{"compound": "short-circuited W(110)/Hf₀.₅Zr₀.₅O₂(001)/W(110) capacitor with a polar Pca2_1 film", "system": "8 cation planes thick, ordered alloy, bcc W strained to fit the film, abrupt single-domain model, polarization counted from cubic fluorite, with 1/6 O added for each outermost cation at its top interface, at the bottom electrode", "method": "r2SCAN+rVV10", "remark": "this method missed its lab check; includes any change in the interface's bonding", "change in the electron barrier on polarization switching (pointing away from the electrode minus toward it) [eV]": -0.27, "change in the electron barrier on polarization switching (pointing away from the electrode minus toward it, scaled to a thick film) [eV]": -0.25, "effective screening length [Å]": -0.020}
{"compound": "shorted thin-film capacitor of wurtzite-structured AlN(0001) with Hf-terminated HfN(111) as top and bottom electrodes", "system": "8 cation planes thick, rock-salt HfN strained to fit the film, abrupt single-domain model", "method": "r2SCAN+rVV10", "remark": "this method missed its lab check; includes any change in the interface's bonding", "change in the electron barrier on polarization switching (pointing away from the electrode minus toward it) [eV]": -1.64, "change in the electron barrier on polarization switching (pointing away from the electrode minus toward it, scaled to a thick film) [eV]": -1.55, "effective screening length [Å]": -0.051}
{"compound": "slab of Pca2_1 HfO₂(111) in contact on both sides with the (111) surface of short-circuited rhodium electrodes", "system": "6 cation planes thick, fcc Rh strained to fit the film, abrupt single-domain model, polarization counted from cubic fluorite", "method": "r2SCAN+rVV10", "remark": "this method missed its lab check; includes any change in the interface's bonding", "change in the electron barrier on polarization switching (pointing away from the electrode minus toward it) [eV]": -0.10, "change in the electron barrier on polarization switching (pointing away from the electrode minus toward it, scaled to a thick film) [eV]": -0.10, "effective screening length [Å]": -0.013}
{"compound": "a shorted capacitor of polar (Pca21) ZrO2 (001) between IrAl(110) electrodes", "system": "8 cation planes thick, CsCl-type IrAl strained to fit the film, abrupt single-domain model, polarization counted from cubic fluorite", "method": "TASK on r2SCAN+rVV10 geometries", "remark": "the same calculation in r2SCAN+rVV10 missed its lab check; sensitive to the k-mesh; includes any change in the interface's bonding", "change in the electron barrier on polarization switching (pointing away from the electrode minus toward it) [eV]": -0.14}